First-principles data

Pb3CdSn2Te3Se3 (Amm2) by DFT (PBEsol) (remark: doubtful: the cell and its end members may not have kept one structure) => mixing energy relative to Pb<sub>3</sub>CdSn<sub>2</sub>Te<sub>6</sub> and Pb<sub>3</sub>CdSn<sub>2</sub>Se<sub>6</sub> in the Cmmm structure 23.00 meV atom⁻¹